Relaxed structures from a DFT study of the gas-phase insertion Pt(CH3)3Cp + SiCl2 → Pt(SiCl2CH3)(CH3)2Cp

They can include metastable forms and fragments. Learned potentials proposed many of the starting structures.

A free molecule (8 C, 2 Cl, 14 H, 1 Pt and 1 Si atoms, singlet), relaxed in ωB97X-D3(BJ):
26
pbc="F F F"
Pt 0.271 0.307 -0.146
C 0.824 -1.397 -1.175
H 1.257 -2.151 -0.499
H 1.596 -1.096 -1.899
H -0.004 -1.854 -1.733
C -1.382 0.459 -1.377
H -1.62 -0.478 -1.898
H -2.27 0.794 -0.82
H -1.144 1.219 -2.137
C -2.046 -2.396 0.294
H -2.785 -1.958 -0.393
H -2.583 -2.942 1.084
H -1.418 -3.109 -0.259
Si -1.012 -1.079 1.084
Cl -2.312 0.068 2.224
Cl 0.202 -2.051 2.458
C 2.198 0.911 0.938
H 2.897 0.171 1.326
C 2.278 1.571 -0.34
H 3.023 1.375 -1.111
C 1.203 2.478 -0.435
H 0.97 3.108 -1.293
C 0.436 2.397 0.782
H -0.441 2.992 1.032
C 1.091 1.468 1.645
H 0.771 1.195 2.65
